First-principles data

* TiTaAgAl5 (space group P4/mmm): DFT-r2SCAN volume 16.2 Å³ per atom